Computed values

We ran PBEsol on CrB-type nickel monoboride (001) (6.0 Å thin film) and found that its density of states within about 0.2 eV of the Fermi level is 0.340 states/eV per atom.

We ran PBE+D3 on the (11-20) surface of Ge3Si in R3m (7.9 Å film, hydrogen-capped) and found that its electron affinity is 3.1 eV.

When the point defect Zn_Sb (site 5 of 5) in BiSb5Se3Te6 in P1 (1/10 substitution) is calculated with rVV10, the substitution energy is 0.3 eV.

We ran PBEsol on RbMnSb (100) in P4/nmm (11.5 Å thin film) (remark: not the ground state) and found that its work function is 2.5 eV.

When PNbO4 in Cmmm is calculated with PBEsol, the lattice constant a is 6.500 Å, the lattice constant b is 6.529 Å, the lattice constant c is 2.670 Å, the density is 5.505 g/cm³, the mean distance to the nearest neighbour is 1.765 Å and the mean distance from Nb to its 6 nearest neighbours is 2.093 Å.

When Ga2AlP2As (11-20) in P3m1 (5.9 Å thin film) is calculated with PBE, the surface energy is 0.8 J/m2.

We ran LDA on ScAlN2 (11-20) in P3m1 (10.0 Å thin film) (remark: doubtful: it includes the strain energy of another functional's geometry) and found that its surface energy is 1.7 J/m2.

In the lab, BaSi2 (Pnma) shows a band gap of 1.3 eV (orthorhombic BaSi2 type, 300 K, indirect). We ran WC on orthorhombic barium silicide and found that its calculated widest gap near the Fermi level is 0.731 eV and its calculated gap between filled and empty levels is 0.731 eV.